methylated amorphous SiO2 (a model of SiOCH), with 2.8 Si-CH3 and 1.4 OH per nm², reaction O-H* + SiMe2(nBu)(NMe2) → O-SiMe2(nBu)* + HNMe2 (SiMe2(nBu)(NMe2) = butyl(dimethylamino)dimethylsilane), 1.45 nm² cell; r²SCAN+rVV10 (remark: one patch of a glass that a learned potential made; the slab may have a lower form); d_TS(H–N) of the bond formed in the reaction 1.04 Å; d_TS(Si–O) of the bond formed in the reaction 2.36 Å; d_TS(O–H) of the bond cleaved in the reaction 1.76 Å; d_TS(Si–N) of the bond cleaved in the reaction 1.90 Å; lower limit of the transition-state imaginary frequency 93 cm^-1; ZPE correction to E_TS (reference: separated reactants) 0.14 eV
β-Si₃N₄(0001), surface coverage 6.0 NH₂ nm⁻² and 6.0 NH nm⁻², reaction N-Ti(NMe2)3* + NH3 → N-Ti(NH2)(NMe2)2* + HNMe2 (co-reactant's ligand exchange; following N-H* + Ti(NMe2)4 → N-Ti(NMe2)3* + HNMe2; the grafted Ti is bonded to one NH of the surface), 1.50 nm² cell; r²SCAN+rVV10; d(H–N) at the TS (bond formed) 1.28 Å; d(Ti–N) at the TS (bond formed) 2.19 Å; d(N–H) at the TS (bond cleaved) 1.29 Å; d(Ti–N) at the TS (bond cleaved) 2.22 Å; lower bound on the TS imaginary frequency 1097 cm^-1